Simulation summary

[HSE06] zinc-blende aluminium phosphide (F-43m): nearest-neighbor P–Al distance (4 Al atoms) = 2.37 Å, stretching force constant between phosphorus and each of its 4 nearest aluminum atoms = 6.5 eV/Å²